First-principles data

Σ3 (11-1)/(-1-15)[1-10] asymmetric tilt grain boundary in fcc Cu, 0 K tensile test normal to the GB at fixed cross section, bicrystal model with 39 sites, 2.5 Å smallest width and 14 Å GB spacing, plane waves up to 450 eV, elongation relative to the clean bicrystal, tension positive / RPBE (remark: not fully relaxed) / normal stress (at 15.75% strain): 9.0 GPa / normal stress (at 16.5% strain): 9.1 GPa / normal stress (at 18% strain): 9.1 GPa